Simulation summary

## In5P3As2 [Imm2]
PBE+U results
theoretical E_LUMO − E_HOMO: 0.000 eV

## Si4N4SO [Cm], neutral missing N atom (site 1 of 2), 30-atom cell
PBE results
remark: doubtful
theoretical E_LUMO − E_HOMO: 0.738 eV

## In2Al3As4Sb [Cm]
PBE results
theoretical E_LUMO − E_HOMO: 0.144 eV

## RbZn4As3 [P4/mmm], Sr incorporated on the Rb sublattice, 1 in 4
r2SCAN results
theoretical E_LUMO − E_HOMO: 0.000 eV

## AlGa3N2P2 [Pm], As substituting for P (next to 4 Ga), 1 in 8
PBE+D4 results
theoretical E_LUMO − E_HOMO: 0.000 eV

## TaNb3N4 [Pmm2], Sb incorporated on the Nb sublattice (site 3 of 3), 16.7% Sb
LDA results
theoretical E_LUMO − E_HOMO: 0.091 eV

## Hg4SSe2Te [Amm2]
PBE+D3(BJ) results
theoretical E_LUMO − E_HOMO: 0.000 eV

## Al5P4As [I-4], neutral Al-on-As antisite, 40-atom cell
r2SCAN+D3(BJ) results
theoretical E_LUMO − E_HOMO: 0.502 eV

## Sc3C2F [P-3m1], neutral F vacancy, 24-atom cell
PBEsol results
remark: doubtful: the moment doesn't fit the electron count, so bands are partly filled on this k-mesh
theoretical E_LUMO − E_HOMO: 0.000 eV

## hexagonal CdS, As incorporated on the S sublattice, under -0.8% of biaxial strain in the (0001) plane, 25% As
PBE results
theoretical E_LUMO − E_HOMO: 0.000 eV

## Ga3AsSb2 [Cm]
PBE+D3(BJ) results
theoretical E_LUMO − E_HOMO: 0.000 eV

## WMo3O12 [Pm], P incorporated on the O sublattice (site 4 of 12), 8.33% P
r2SCAN results
theoretical E_LUMO − E_HOMO: 0.000 eV

## NbAs [I41md], Si incorporated on the As sublattice, 1 in 18
SCAN results
theoretical E_LUMO − E_HOMO: 0.000 eV

## Cd2SiGeAs4 [I-4], neutral As-on-Cd antisite (site 1 of 2), 32-atom cell
mBJ results
theoretical E_LUMO − E_HOMO: 0.000 eV

## GaAs [P3m1]
PBE results
theoretical E_LUMO − E_HOMO: 0.151 eV

## CaCdGeP2 [P63mc], Sr incorporated on the Ca sublattice, 1 in 8
PBEsol results
theoretical E_LUMO − E_HOMO: 0.000 eV

## B2NAs [P-4m2], S substituting for As, 1 in 8
LDA results
theoretical E_LUMO − E_HOMO: 0.000 eV

## AlAs [I-4m2], neutral interstitial Al, under -1% of biaxial strain in the (001) plane, 32-atom cell
revTPSS results
theoretical E_LUMO − E_HOMO: 0.000 eV

## Si2GeSn [P-4m2], Ga substituting for Si, 1 in 16
optB86b-vdW results
theoretical E_LUMO − E_HOMO: 0.000 eV

## In3GaP3Sb [Pmm2], Sn incorporated on the In sublattice (next to 2 P and 2 Sb), 16.7% Sn
LDA results
theoretical E_LUMO − E_HOMO: 0.000 eV

## In7As6Sb [I-4m2]
HSE06+D3(BJ)-ATM results
theoretical E_LUMO − E_HOMO: 0.191 eV

## Sc5InN6 [P-3m1], Si incorporated on the N sublattice (site 3 of 3), 16.7% Si
r2SCAN results
theoretical E_LUMO − E_HOMO: 0.000 eV

## MgZn2O3 [Cm], Cu substituting for Mg (site 1 of 2), 1 in 6
PBE0 results
theoretical E_LUMO − E_HOMO: 3.696 eV
total spin magnetic moment of the cell: 1 μB
maximum local spin moment: 0.776 μB

## ZnSnO3 [P2/c]
r2SCAN results
theoretical E_LUMO − E_HOMO: 0.000 eV